Simulation summary

compound	case	theory	remark	result
amorphous In-Ga oxide (In:Ga = 3:1)	O atom (bonded to 3 In and 1 Ga; to 2 In and 1 Ga without the defect; 3.99 Å from the defect) at interstitial H (charge -1; as H on metal; nearest metals In at 1.8 Å, In at 1.9 Å, Ga at 2.8 Å, Ga at 3.2 Å and In at 3.5 Å)	DFT-r2SCAN	not checked against measurements; a learned potential made the glass; usually not the lowest form at this charge; without the cell's charged background, about 0.2 eV higher per unit of positive charge; with the core hole its sign may differ	O 1s XPS binding energy shift (initial-state approximation) referenced to the mean of all O sites in the defect-free film -0.36 eV; initial-state chemical shift of the O 1s XPS binding energy from the same atom's defect-free value 0.02 eV
reactant complex of the gas-phase ligand exchange Si(CH3)3(N(CH3)2) + AlCl3 → SiCl(CH3)2(N(CH3)2) + Al(CH3)Cl2	S = 0	ωB97X-D3(BJ)	-	r(Al–C) for the bond made in the reaction 3.50 angstrom; MBO(Al–C) for the bond formed during the reaction 0.00